DFT-PBEsol gives the point defect Ga_Pt in FePt2Ni9 (space group No. 123) (sublattice concentration 1/8) a substitution energy of -0.95 eV. r2SCAN+D3(BJ)-ATM predicts that Sb substituting for Sn in HfPd9Sn2 (space group P4/mmm) (1 in 4) has a substitution energy of 0.55 eV. DFT-r2SCAN predicts that the point defect Sc_W in wolframite-type MgWO4 (space group No. 13) (sublattice concentration 1/4) has a substitution energy of 3.77 eV. DFT-HSE06 gives the point defect Ge_Sb in ordered ScAs0.5Sb0.5 (space group No. 166) (sublattice concentration 1/7) (remark: doubtful: it includes the strain energy of another functional's geometry) a substitution energy of 0.98 eV. SevenNet-0+D3(BJ) (machine-learned potential) gives the point defect Bi_Se (site 4 of 5) in ordered HfS0.5Se1.25Te0.25 (space group No. 6) (sublattice concentration 1/20) a substitution energy of 2.27 eV. r2SCAN+D3(BJ)-ATM gives the point defect O_Se in 2H-NbSe2 (space group No. 194) (sublattice concentration 1/16) (remark: doubtful: the cells may differ in a second way, such as a distortion that only some of them made, so their differences needn't come from the stated change) a substitution energy of -2.00 eV. MACE-MPA-0 (machine-learned potential) gives the point defect Ni_Au in LaAu2ZnAl2 (space group No. 12) (sublattice concentration 1/8) a substitution energy of 0.40 eV. DFT-PBEsol predicts that the point defect Sb_Ti in beta-Al2TiO5 (sublattice concentration 1/6) has a substitution energy of 6.84 eV. DFT-r2SCAN predicts that the point defect As_O in double perovskite Sr2AlTaO6 (space group No. 225) (sublattice concentration 1/24) has a substitution energy of 10.01 eV. vdW-DF-cx predicts that the point defect Cd_Au in Ba2AuZn3 (space group No. 69) (sublattice concentration 1/4) has a substitution energy of 0.92 eV. DFT (LDA) gives the point defect Ge_Ga (next to 4 Sb) in ordered GaAs0.5Sb0.5 (space group No. 156) (sublattice concentration 1/16) (remark: doubtful: it includes the strain energy of another functional's geometry) a substitution energy of 0.87 eV. MACE-MPA-0 (machine-learned potential) predicts that the point defect Ag_Cu in 2H-CuAlO2 (space group No. 194) (sublattice concentration 1/8) has a substitution energy of 0.72 eV. DFT-r2SCAN gives the point defect Sn_Ga (site 1 of 2) in Sc3GaO6 (space group No. 148) (sublattice concentration 1/4) a substitution energy of 3.76 eV. DFT-HSE06 gives the point defect Cu_Au (14-fold site) in CaNi4Au8 (space group No. 12) (sublattice concentration 1/16) a substitution energy of 0.15 eV. DFT-HSE06 gives the point defect In_Sc (14-fold site) in Sc3Se (space group No. 62) (sublattice concentration 1/24) a substitution energy of 0.12 eV. DFT-r2SCAN gives the point defect Cd_Ca in CaHf3N4 (space group No. 194) (sublattice concentration 1/6) a substitution energy of 3.44 eV. MACE-MPA-0 (machine-learned potential) gives the point defect Mo_Co in C15 TiCo2 (sublattice concentration 1/16) a substitution energy of 0.85 eV. MACE-MPA-0 (machine-learned potential) predicts that the point defect Fe_Pt (site 5 of 7) in Pt7Ag5 (space group No. 8) (sublattice concentration 1/21) has a substitution energy of -0.21 eV. DFT-r2SCAN predicts that the point defect W_Nb in L12 NbRu3 (sublattice concentration 1/8) has a substitution energy of 0.50 eV. DFT-HSE06 predicts that Hg substituting for In in Zn2InPN4 (space group Pmn21) (1 in 4) has a substitution energy of 3.66 eV. DFT (LDA) gives the point defect Cd_Ga (next to 1 Ga and 3 S) in ordered In0.25Ga0.75Se0.75S0.25 (space group No. 160) (sublattice concentration 1/12) (remark: doubtful: it includes the strain energy of another functional's geometry) a substitution energy of 0.81 eV. vdW-DF gives the point defect C_N (5-fold site) in Li4Sr3Ge2N6 (space group No. 12) (sublattice concentration 1/18) (remark: doubtful: it includes the strain energy of another functional's geometry) a substitution energy of 2.87 eV. DFT-r2SCAN gives the point defect P_O (next to 1 Ge and 1 Hf) in Sr3HfGe2O9 (space group No. 164) (sublattice concentration 1/27) a substitution energy of 8.04 eV. r2SCAN+SOC predicts that the point defect Nb_Hf (site 1 of 2) in Hf4Zr2C5 (space group No. 166) (sublattice concentration 1/12) (remark: doubtful: it includes the strain energy of another functional's geometry) has a substitution energy of 0.29 eV.